Rb₃KZn₂SnPb (space group Pm, monoclinic) by B1WC (remark: doubtful: it includes the strain energy of another functional's geometry) -> ΔH_mix relative to Rb₃KZn₂Pb₂ (Pm) and Rb₃KZn₂Sn₂ (Pm) 0.188 meV/atom